Computed values

LC-ωPBE-D3(BJ)/SMD//B3LYP-D4 with no outer waters predicts that the aqueous ligand-exchange step [Sb(OH)$_6$]⁻ + C$_3$H$_4$O$_4$ = [Sb(C$_3$H$_2$O$_4$)(OH)$_4$]⁻ + 2 H$_2$O (ligand, in any protonation state: malonate) (remark: not checked against measurements, and ωB97M-V/SMD's mean absolute error on binding constants is 9.3 log units) has a log10 of the equilibrium constant at 25 °C of 6.7. ωB97M-V/SMD//B3LYP-D4 with no outer waters and a literature proton hydration energy predicts that the aqueous equilibrium [MoO(OH)3(H2O)] + HSO4⁻ + H⁺ ⇌ [MoO(SO4)(OH)(H2O)3] (ligand, in any protonation state: sulfate) (remark: not checked against measurements, and ωB97M-V/SMD's mean absolute error on binding constants is 9.3 log units) has a log10 of the equilibrium constant at 25 °C of -0.6 and a standard Gibbs energy of reaction at 25 °C of 3.7 kJ/mol.